* ordered Ge1.5Si1.5N4 [R3], neutral germanium-on-silicon antisite, 28-atom cell: HSE06@PBE calculated largest Eg near the Fermi energy 4.488 eV, calculated electronic gap between occupied and empty levels 4.488 eV
* SiP, neutral P vacancy (site 3 of 3) in a sheet, 36-atom cell: PBE+D4 (remark: doubtful: the k-mesh, or the interpolation on it, may be too coarse) E_vac − EF 5.21 eV